near-interface Si_C defect in SiO$_{2}$/4H-SiC(11$\bar{2}$0), in 4H-SiC, 0.5 Å from interface 1, site coordinated by 4 Si by HSE (remark: one site in one model; involves a charge that breaks a bond of the interface's own) -> spin-only total magnetic moment of the supercell, charge state -2 0.00 μ_B, length of the shortest bond formed by the Si atom, with O, charge state -2 1.705 Å, intrinsic atomic orbital (IAO) partial charge of Si in charge state -2 0.26 e